Computed values

PET-OMat-S (machine-learned potential) predicts that trigonal Au1 Ni1 Pb2 (space group #164) has a frequency of the lowest Γ-point optical mode (negative values denote imaginary frequencies) of 74.30 1/cm. rMS-RPBEl gives SnWO5 (space group Amm2) a formation energy per atom of -1.56 eV atom⁻¹.